formula; symmetry; theory; Hill-averaged shear modulus GH [GPa]; E_VRH [GPa]; maximum phonon frequency at Γ (simulation cell) [cm-1]; Voigt-Reuss-Hill Poisson ratio ν_VRH; longitudinal wave speed cL in a polycrystal [km/s]; polycrystalline shear wave velocity [km/s]
Ta2Nb3Te4; Cm; MACE-MPA-0 (machine-learned potential); 31.54; 84.56; 194.7; 0.340; 3.634; 1.788